Calculated properties

Task: estimate the r2SCAN+U result for FeV(PO₄)₂ (space group P1, triclinic).
Answer: shortest P–O bond length 1.50 angstrom, shortest V–O bond length 1.85 angstrom and shortest Fe–O bond length 1.92 angstrom

Task: estimate the r²SCAN result for V₃Co₃Pt₂ (space group Pmmm, orthorhombic).
Answer: shortest V–Co bond length 2.58 angstrom and shortest Co–Pt bond length 2.59 angstrom

Task: estimate the r²SCAN result for Ta₃Cr₈In (space group P3m1, trigonal).
Answer: dNN(Cr–Cr) 2.39 angstrom, shortest Ta–Cr bond length 2.82 angstrom and shortest Cr–In bond length 2.86 angstrom

Task: estimate the r2SCAN+U result for Co₁₅O₂₈ (space group P1̄, triclinic).
Answer: shortest Co–O bond length 1.83 angstrom

Task: estimate the r²SCAN result for CuAg₂Zn₃ (space group C2/m, monoclinic).
Answer: shortest Cu–Zn bond length 2.60 angstrom and shortest Ag–Zn bond length 2.67 angstrom

Q: What does r²SCAN give for Ca₃Cu₂Zn (space group P4/mmm, tetragonal)?
A: The shortest Ca–Cu bond length is 3.07 angstrom and the shortest Ca–Zn bond length is 3.14 angstrom.

Q: What does r²SCAN give for ZrAg₂ (space group I4/mmm, tetragonal)?
A: The dNN(Ag–Ag) is 2.87 angstrom and the shortest Zr–Ag bond length is 2.95 angstrom.

Task: estimate the r²SCAN result for Na₂LiAgCl₄ (space group Imma, orthorhombic).
Answer: shortest Li–Cl bond length 2.66 angstrom, shortest Na–Cl bond length 2.74 angstrom and shortest Ag–Cl bond length 2.75 angstrom

Q: What does r²SCAN give for Sc3Zr3In2 (space group Pmmm)?
A: The shortest Sc–Zr bond length is 3.15 angstrom, the shortest Sc–In bond length is 3.16 angstrom and the dNN(Zr–Zr) is 3.16 angstrom.

Q: What does r2SCAN+U give for olivine lithium iron arsenate?
A: The shortest As–O bond length is 1.68 angstrom, the shortest Fe–O bond length is 2.06 angstrom and the shortest Li–O bond length is 2.11 angstrom.

Q: What does r2SCAN+rVV10 give for HgH₂S (space group C2/m, monoclinic)?
A: The shortest H–S bond length is 1.35 angstrom and the dNN(Hg–Hg) is 3.14 angstrom.

Task: estimate the r²SCAN result for MnPt₈Zn₂ (space group C2/m, monoclinic).
Answer: shortest Pt–Zn bond length 2.66 angstrom and shortest Mn–Pt bond length 2.70 angstrom

Q: What does r2SCAN+rVV10 give for AgI₄ (space group P1, triclinic)?
A: The shortest Ag–I bond length is 2.77 angstrom and the dNN(I–I) is 2.85 angstrom.

Task: estimate the r2SCAN+U result for FrNiTiOF₅ (space group Imma, orthorhombic).
Answer: shortest Ti–O bond length 1.86 angstrom, shortest Ti–F bond length 1.94 angstrom, shortest Ni–F bond length 1.99 angstrom and shortest Fr–F bond length 3.14 angstrom

Task: estimate the r²SCAN result for La₄GeBi (space group C2/c, monoclinic).
Answer: shortest La–Ge bond length 3.15 angstrom and shortest La–Bi bond length 3.38 angstrom

Q: What does r2SCAN+U give for Cr₂RhPuO₈ (space group Cmmm, orthorhombic)?
A: The shortest Cr–O bond length is 1.95 angstrom, the shortest Rh–O bond length is 1.98 angstrom and the shortest Pu–O bond length is 2.06 angstrom.